Simulation summary

* amorphous InGaZnO4 cooled from the melt at 270 K/ps, In atom (bonded to 5 O; 2.63 Å from the defect) at an O vacancy (charge +2; the missing O was bonded to 2 In and 1 Ga; nearest metals Ga at 1.9 Å, In at 2.4 Å, In at 2.6 Å, Ga at 3.5 Å and Ga at 3.5 Å): r2SCAN meta-GGA (remark: such values missed their lab check, which had only other elements; a learned potential made the glass) ¹¹⁵In quadrupolar coupling constant C_Q 186 MHz, quadrupolar asymmetry parameter ηQ 0.18